| formula | system | theory | remark | result |
|---|---|---|---|---|
| InGaZnO4 with an amorphous structure | In atom (bonded to 6 O; 3.61 Å from the defect) at an O vacancy (charge +2; the missing O was bonded to 3 In and 1 Ga; nearest metals In at 2.1 Å, Ga at 2.3 Å, In at 2.5 Å, In at 3.0 Å and Ga at 3.3 Å) | HSE06 on r2SCAN geometries | such values missed their lab check, which had only other elements; a learned potential made the glass; includes a lasting rearrangement of the glass | quadrupole coupling C_Q of ¹¹⁵In 209 MHz |
| amorphous In-Ga-Zn oxide (In:Ga:Zn = 5:1:6) | In atom (bonded to 6 O at 2.10 to 2.37 Å), defect-free, quenched sample 1 | LAK on r2SCAN geometries | such values missed their lab check, which had only other elements; a learned potential made the glass | quadrupole coupling C_Q of ¹¹⁵In -151 MHz |
| In2O3 with an amorphous structure | In atom (bonded to 6 O; 3.40 Å from the defect) at an O vacancy holding two H (charge +2; as one H on metal and a hydroxyl; the missing O was bonded to 4 In; nearest metals In at 2.0 Å, In at 2.3 Å, In at 2.4 Å, In at 3.0 Å and In at 3.7 Å) | LAK on r2SCAN geometries | such values missed their lab check, which had only other elements; a learned potential made the glass | quadrupole coupling C_Q of ¹¹⁵In -270 MHz |
| amorphous indium gallium oxide with an atomic In:Ga ratio of 1:1 | In atom (bonded to 5 O; to 6 O without the defect; 3.05 Å from the defect) at an O vacancy holding one H (charge -1; as H on metal; the missing O was bonded to 3 In and 1 Ga; nearest metals Ga at 1.7 Å, In at 1.8 Å, In at 2.5 Å, Ga at 3.6 Å and Ga at 3.7 Å) | DFT-r2SCAN | such values missed their lab check, which had only other elements; a learned potential made the glass; metals trap two of the electrons, and in HSE06 such forms are almost never as stable as charge +1 | quadrupole coupling C_Q of ¹¹⁵In -175 MHz; field-gradient asymmetry η 0.19 |